Within r2SCAN meta-GGA, ScZrCo2Si2 [Pmn21] is found to have an average formation energy E_f for a vacancy set of 2.54 eV.